Q: What does HSE06 ΔSCF on r2SCAN+rVV10 geometries give for a surface Br atom (bonded to Al of the adsorbate; 2.7 Å above the adsorbate-free surface's top heavy atom) beside reacted AlMe3 (split into C2H6AlBr (with Br from the slab, with no bond to the surface) and CH3 (on Si)) on Si(100)-(2×1), with one Br on each dimer atom (coverage 0.85 per nm²) (remark: its lab check passed, but had no case like this; other products may be lower)?
A: The Br 3d5/2 core-level binding energy (CLBE, from the surface's pre-adsorption vacuum level, aligned to one measured peak) is 74.34 eV.

Task: estimate the RPBE ΔSCF on r2SCAN+rVV10 geometries result for a Br atom (in Br3Ti; bonded to Ti, and to Si of the surface) of reacted TiBr4 (split into Br3Ti (on Ni and Si) and Br (on Si)) on pristine (010) facet of Pnma NiSi (smallest lattice constant b) (at a coverage of 0.89/nm²) (remark: its lab check passed, but had no case like this; the thin slab distorts; the surface is metastable, as it has a lower form; other products may be lower).
Answer: BE(Br 3d5/2) relative to the Fermi edge with single-line experimental calibration 69.21 eV